DFT results

Compound  Case  Theory  Remark  Step energy per unit length normalized to that of the step along [1-10]
WSi2  step along [3-31] on the (110) surface, C11b structure, unreconstructed, one layer high  r²SCAN+rVV10 on rescaled PBEsol geometries  this method missed its lab check; not converged with the slab's thickness or the k-mesh; the unreconstructed terrace may be unstable against steps; sensitive to numerical error, as the lowest step costs so little  352.05